Computed values

With r²SCAN, we obtain for Rb4PdC16Cl6 (space group Cm) a net magnetic moment μ of 0.00 Bohr magnetons per atom. Calculations on NiPdP4 (space group P2_1/c) with r²SCAN yield a net magnetic moment μ of 0.00 Bohr magnetons per atom. Calculations on SrPt(CN)2 (space group R-3m) with r²SCAN yield a net magnetic moment μ of 0.00 Bohr magnetons per atom. With HSE06, we obtain for Na2Hg(CO3)2 (space group R-3) a calculated band-gap energy of 3.38 eV.